First-principles data

formula; theory; remark; result
Pm-3m TiIr3 (111) deposited on Fm-3m zirconium dodecaboride (111); r2SCAN+rVV10; -; "separation work 6.14 J/m^2; shortest interatomic distance across the interface 2.18 angstrom; contact potential difference Φ(TiIr3) − Φ(ZrB12) -0.07 eV"
ZnxMg1−xSe (x = 0.1875)/CdS1−xSex (x = 0.25) heterostructure, strained to InP (001); HSE06 + SOC; -; "conduction band lineup (CdS0.75Se0.25 measured from Zn0.1875Mg0.8125Se) -1.092 eV; valence band lineup (Zn0.1875Mg0.8125Se measured from CdS0.75Se0.25) -0.279 eV; calculated band gap of Zn0.1875Mg0.8125Se 3.220 eV; calculated band gap of CdS0.75Se0.25 1.848 eV"
P42/nmc zirconia (100) (distorted by relaxation) deposited on Fm-3m cobalt disilicide (110), which rearranged; r2SCAN+rVV10; "an idealized interface; this method failed its lab check"; "inverse interfacial capacitance density in the optical limit 0.5 m²/F; excess equivalent oxide thickness Δteq at fixed ionic positions 0.2 angstrom"
ruthenium (0001) in contact with alumina (11−20) (corundum structure); r2SCAN+rVV10; -; film–substrate separation 1.83 angstrom